{"formula": "cyclo[CH2CH2CH2CH2CH]* → cyclo[CH2CH2CH2CHCH]* + H* on Si-terminated C54-TiSi2(111)", "xc": "r²SCAN+rVV10//rev-vdW-DF2", "remark": "not checked against measurements", "ΔEr (each adsorbed species calculated separately) [eV]": 0.41}
{"formula": "otherwise clean InP(001) with the (2×4) mixed-dimer reconstruction", "case": "reaction CH3* + H* → CH4(g) (recombinative desorption) at the two atoms of one dimer (In-CH3 and P-H), lateral cell area of 2.77 nm²", "xc": "rev-vdW-DF2//r²SCAN+rVV10", "remark": "not checked against measurements", "reaction energy to the separated products [eV]": -0.21, "E_rxn, adsorbed final state, no desorption [eV]": -0.29, "desorption energy of the volatile product [eV]": 0.08}
{"formula": "a-HfO2 with a surface OH coverage of 6.7 per nm²", "case": "reaction Ru(tmm)(CO)3 → Ru(tmm)(CO)2* + CO (Ru(tmm)(CO)3 = tricarbonyl(trimethylenemethane)ruthenium) at a full inhibitor layer of acetylacetone (enol) (bound by Hacac + OH* → C5H7O2* + H2O; 3.3 per nm²), less one molecule per cell,, slab cell with a surface area of 1.19 nm²", "xc": "optB88-vdW//r²SCAN+rVV10", "remark": "not checked against measurements; one patch of a glass that a learned potential made", "adsorbed-product state energy with respect to the isolated reactants [eV]": 1.14, "reaction energy including product desorption, relative to the separated reactants [eV]": 1.07}
{"formula": "the reaction CH3CO* → CH3C* + O* on Mo(321)", "xc": "RPBE//rev-vdW-DF2", "remark": "not checked against measurements", "ΔEr (each adsorbed species calculated separately) [eV]": -1.25}
{"formula": "elementary step CH3OH* + * → CH3* + OH* on Ir(111)", "xc": "r²SCAN+rVV10//rev-vdW-DF2", "remark": "not checked against measurements", "ΔEr (each adsorbed species calculated separately) [eV]": -0.10}
{"formula": "elementary step Al(C2H5)2* + RuCl4* → Al(C2H5)2Cl* + RuCl3* on Al-terminated RuAl(100)", "xc": "optB88-vdW//rev-vdW-DF2", "remark": "this method puts whole depositions too far uphill; a bond is so stretched that an adsorbate may be little more than its pieces", "ΔEr (each adsorbed species calculated separately) [eV]": -0.82}
{"formula": "elementary step SiH3OCH(CH2N(CH3)2)(CH3)* → SiH3* + dmap* over Si-terminated NiSi2(111)", "case": "dmap: 1-dimethylamino-2-propoxide", "xc": "RPBE//rev-vdW-DF2", "remark": "not checked against measurements", "ΔEr (each adsorbed species calculated separately) [eV]": -0.94}
{"formula": "cyclo[C(CC)CHCHCCHCH](ads) + O(ads) → cyclo[C(CC)CCHCCHCH](ads) + OH(ads) on Ru(10-11)", "xc": "RPBE//rev-vdW-DF2", "remark": "not checked against measurements", "ΔEr (each adsorbed species calculated separately) [eV]": 0.76}
{"formula": "CH2N(ads) → CH2(ads) + N(ads) on NiSi(111) with mixed Ni/Si termination", "xc": "r²SCAN+rVV10//rev-vdW-DF2", "remark": "not checked against measurements", "ΔEr (each adsorbed species calculated separately) [eV]": -0.19}
{"formula": "the reaction CH2CHCH* → CHCHCH* + H* on Si-terminated tetragonal WSi2(112)", "xc": "optB88-vdW//rev-vdW-DF2", "remark": "not checked against measurements", "ΔEr (each adsorbed species calculated separately) [eV]": 0.13}
{"formula": "amorphous WO3 with 4.1 OH per nm² (a model of tungsten's native oxide)", "case": "reaction [C2H3O2]* + MoO2Cl2 → Cl* + [C2H3O2]MoO2Cl at a full inhibitor layer of acetic acid (bound by AcOH + OH* → C2H3O2* + H2O; 3.4 per nm²), less one molecule per cell,, 1.46 nm² cell", "xc": "optB88-vdW//r²SCAN+rVV10", "remark": "not checked against measurements; one patch of a glass that a learned potential made", "adsorbed-product state energy with respect to the isolated reactants [eV]": -0.79, "reaction energy including product desorption, relative to the separated reactants [eV]": 0.07}
{"formula": "hydrogenated amorphous silicon carbide (SiC:H) with 42% H (modelled as Si40C44H60)", "case": "reaction Si-C + H2O → Si-OH + H-C of one molecule with one Si-C bond, lowest found in a search over such bonds", "xc": "r²SCAN on r²SCAN+rVV10 geometries", "remark": "the same calculation in r2SCAN+rVV10 missed its lab check on reaction energies; the glass is a bond-switching model", "net reaction energy E_rxn (reference: molecule in vacuum and empty glass matrix, negative values favorable) [eV]": -1.51}